1. WInO2 (C2/m, No. 12): r2SCAN+U formation energy -1.33 eV/atom
2. Ce2Li3NaSe6 (C2/m, No. 12): r2SCAN + spin-orbit coupling r2SCAN gap with the coupling 0.58 eV